Simulation summary

HISS gives an O vacancy near the interface of amorphous HfO2 on amorphous InGa3Zn2O8 (0.7 Å into the amorphous InGa3Zn2O8 from interface 2, at a site bonded to 1 Ga + 1 Hf + 1 Zn) (remark: one site in one model; shallow levels aren't counted; a lower structure may be missing) a stable charge across the gap of amorphous InGa3Zn2O8 of 2 e.